interstitial O atom in the vicinity of the a-HfO₂/a-SiO₂ interface (1.3 Å into the amorphous HfO2 from interface 1, bonded to 3 Hf at charge +1, bonded to 1 Hf + 1 Si at charge -2) was studied in HSE06 (remark: one site in one model; a metastable level; includes a wider rearrangement of the stack; not converged with the cell's size; its depth differs with its charge; this method missed its lab check), where its transition level above valence band of amorphous HfO2 (-1/-2) equals 1.03 eV, its transition level below conduction band of amorphous HfO2 (-1/-2) equals 4.52 eV, its transition level above valence band of amorphous SiO2 (-1/-2) equals 1.85 eV and its transition level below conduction band of amorphous SiO2 (-1/-2) equals 5.63 eV.